{"formula": "stibnite antimony sulfide", "case": "substitutional Er on the Sb site, on the 4c site with 5 S neighbours at a mean 2.70 Å", "xc": "r2SCAN+rVV10", "Bader charge of the Er atom in charge state +2 [e]": 1.96, "Bader charge of the Er atom in charge state 0 [e]": 1.97, "Bader charge of the Er atom in charge state -2 [e]": 1.94}